Task: estimate the HSE06 hybrid DFT result for a Ge dangling bond (backed by three O) near the interface of GeO2 on Ge(001) (3.7 Å into the amorphous GeO2 from interface 2, total charge 0, reaction: Ge-H + HCl → Ge-Cl + H2) (remark: one path at one site in one model; not checked against measurements).
Answer: relative energy of the transition structure (zero: neutral passivated defect alone + gaseous HCl) 2.56 eV, energy of the final state with respect to the neutral passivated site alone and a free HCl molecule 0.51 eV and ΔE_rxn (separated reactants → separated products) 0.21 eV